Simulation summary

Within r2SCAN+rVV10, Cs2Si2Se5 (No. 15) is found to have an E_f of -1.00 eV/atom.